tetragonal Cu4Zn4Al (I4/mmm) was studied in DFT (LDA), where its DOS near E_F (about ±0.4 eV) equals 0.239 states/eV per atom.
A substitutional Cu impurity at the Ni site in rhombohedral Ir4Ni (R-3m) (1/7 substitution) was studied in r2SCAN+rVV10, where its DOS near E_F (about ±0.4 eV) equals 1.019 states/eV per atom.
A substitutional In impurity at the Sb site in half-Heusler MnRhSb (1/8 substitution) was studied in rVV10, where its DOS near E_F (about ±0.4 eV) equals 0.706 states/eV per atom, its spin polarization near the Fermi level equals 3.78 %, its net spin magnetisation per cell equals 26.96 Bohr magnetons and its largest atomic spin magnetic moment equals 3.671 Bohr magnetons.
Within MS1, A15 V3Ir (Pm-3n) is found to have a DOS near E_F (about ±0.4 eV) of 0.684 states/eV per atom.